Computed values

- Sn₃MoO₆ in P6₃22: r2SCAN+rVV10 cell volume per atom 16.4 Å³/atom